DFT results

CsSeCN (Pnma) / r²SCAN+rVV10 / electron mass (along a): 0.65 m_e / electron mass (along c): 0.79 m_e / electron mass (along b): 3.6 m_e
CsHg$_{2}$MnBr$_{8}$ (P-1) / r²SCAN+U+rVV10 / electron mass (at 23° from [1−10]): 1.4 m_e / electron mass (at 26° from b): 2.6 m_e / electron mass (at 19° from [101]): 3.8 m_e